Computed values

Crystal & Space group & Case & Theory & Result \\
\hline
monoclinic Cu$_{2}$CdSiSe$_{2}$S$_{2}$ & C2 & (100) facet & r²SCAN+rVV10 & E$_{vac}$ − E$_{CBM}$ (semilocal DFT) 3.83 eV; semilocal ionization energy 4.93 eV \\
orthorhombic Sr$_{4}$Pd$_{3}$Ge & Pmm2 & - & r2SCAN & magnetization M 0.00 μB/atom \\
Ti2WRh9 & R3m & dilute Ta solute & r2SCAN & solution energy of Ta relative to its pure element -2.51 eV; enthalpy of solution of Ta at saturation 0.02 eV; change in crystal volume on incorporating a single tantalum impurity 1.9 Å3 \\
Ca5Ge3O11 & P-1 & - & r2SCAN & calculated density 3.80 g cm⁻³; energy above the lowest-energy combination of other phases 10 meV atom⁻¹; energy of cohesion 5.53 eV per atom \\